Q: What does DFT-r2SCAN give for Al in an interstitial site at the (11-21) twin boundary of WC-structured TaN (ground-state solute position, one solute per 0.66 nm² of boundary)?
A: The nearest N neighbor distance of the Al solute is 1.80 Å, the Al solute charge from Bader analysis is 1.75 e, the Hirshfeld-projected local moment on the Al impurity atom is 0.00 μB and the Al solute Voronoi volume is 12.2 Å3.